bixbyite yttrium sesquioxide, nickel dopant on an yttrium site, charge -2, spin 1/2, on the Y site with 6 O at a mean 2.28 Å, about C1 symmetry, nucleus: Ni with 3 O at 2.01 to 2.06 Å, part of the defect and with the most spin by r2SCAN on HSE06 geometries (remark: transition-metal guests' couplings missed their lab check; the orbital term is left out, and may be large) → ⁶¹Ni anisotropic hyperfine interaction constant b (A_∥ = a + 2b) 68.5 MHz